Computed values

Crystal & Symmetry & Method & Average p-shell U value of the most electronegative anion from the ACBN0 functional [eV] \\
\hline
Tl$_3$VSe$_4$ (thallium vanadium selenide) & No. 217 & PBEsol with ACBN0's U's & 3.4 \\